DFT results

Compound; Symmetry; System; Method; Remark; Density of states within about 0.2 eV of the Fermi level [states/eV per atom]
lithium iron arsenide; P4/nmm; -; DFT (PBE); doubtful; 0.657
(11-20) CoMnN2 surface; R3m; 7.4-Å-thick slab; DFT (PBEsol); doubtful; 0.568